First-principles data

r2SCAN+rVV10 predicts that a neutral Ca atom on Ga's site in clean (11-20) surface of GaN (lateral cell area of 1.14 nm²) (remark: includes a rearrangement of the surface) has an avg. Ca-host bond length (top atomic layer) of 2.44 Å.